First-principles data

Formula & Symmetry & System & Theory & Remark & ¹⁴N NQCC [MHz] & Site spin magnetisation (Voronoi-cell integration) [electrons] \\
\hline
AlN & - & defect pair of aluminum-site silicon and aluminum-site germanium, charge -1, spin 1/2, about Cs symmetry, nucleus: N with 3 Al at 1.83 to 1.87 Å and 1 Ge at 2.03 Å, 2.03 Å from the atom with the most spin, mean of 2 alike & r2SCAN on HSE06 geometries & this charge is never the stable one & 1.01 & 0.046 \\
h-BN & P63/mmc & N on B's site next to a vacancy of B, at the measured lattice, charge -2, spin 1/2, about C1 symmetry, nucleus: N with 1 N at 1.42 Å and 2 B at 1.44 to 1.47 Å, 1.42 Å from the atom with the most spin & r2SCAN on HSE06 geometries & - & 4.82 & 0.034 \\